1. reaction RhO(cod)* → RhO* + cod* on Rh(211), cod: 1,5-cyclooctadiene: rev-vdW-DF2 r(Rh···C) of the scissile bond in the transition structure 2.65 angstrom, ν‡ (magnitude of the imaginary frequency, fixed slab) 54 cm-1, q_Bader(ads) at the TS -0.44 e, zero-point energy correction to the forward activation energy -0.04 eV